Computed values

amorphous phase of In-Ga-Zn-O with 2:1:2 cation stoichiometry, O atom (bonded to 1 In and 2 Ga at 1.88 to 2.31 Å), pristine structure from quench run 1 by LAK on r2SCAN geometries (remark: such values missed their lab check; a learned potential made the glass) -> electric quadrupole coupling constant C_Q of the O-17 nucleus 4.94 MHz
gas-phase reaction [Cu(OH)]2 → 2 Cu(OH) by CCSD(T)//PBE0-D3(BJ) (remark: not checked against measurements; a large T1 diagnostic) -> Δ_dissH(298 K) 218.5 kJ mol⁻¹